Crystal, Space group, Case, Theory, Remark, Solute-vacancy binding energy (positive if they attract) [eV]
IrO2, P42/mnm, "Sc migration by the vacancy mechanism, on Ir's site, paired with a vacancy of Ir", optB86b-vdW on r²SCAN geometries, not checked against measurements, 0.02
RhSi, Pnma, "Mg migration by the vacancy mechanism, on Si's site, paired with a vacancy of Si, axes b < a < c", optB86b-vdW on r²SCAN geometries, not checked against measurements, 0.23
ZrN, Fm3̄m, "Sc diffusion via vacancies, occupying the Zr lattice site, associated with a missing Zr atom", RPBE on r²SCAN geometries, not checked against measurements, 0.01
NbSi₂, P6₂22, "vanadium diffusion via vacancies, occupying the Nb lattice site, associated with a missing Nb atom", r2SCAN, not checked against measurements, 0.10
IrAl, Pm3̄m, "Os diffusion via vacancies, starting from Os_Al + V_Al, lowest-energy pair with Os moved to the Ir site", PBEsol on r²SCAN geometries, not checked against measurements; the host rearranges differently round the pair and the lone vacancy, 0.54
NbN, P6̄m2, "Au diffusion via vacancies, occupying the Nb lattice site, associated with a missing Nb atom", r2SCAN, not checked against measurements, 0.41
Al3Sc, Pm-3m, "Be migration by the vacancy mechanism, on Al's site, paired with a vacancy of Al", PBEsol on r²SCAN geometries, not checked against measurements, -0.05
HfB₂, P6/mmm, "Al diffusion via vacancies, occupying the Hf lattice site, associated with a missing Hf atom", RPBE on r²SCAN geometries, not checked against measurements; may not be converged with the cell's size, -0.01